Crystal  Space group  Functional  Remark  Hydrogen adsorption energy minus sulfur adsorption energy with the r2SCAN meta-GGA functional [eV]
Ti₄ZnGa₁₁  P4mm, tetragonal  r2SCAN  -  1.70
Mg₄Rh₃Zn  I4/mmm, tetragonal  r2SCAN  +1.26 eV on another face  1.77
half-Heusler TiCoSb  -  r2SCAN  +1.11 eV on another face  1.55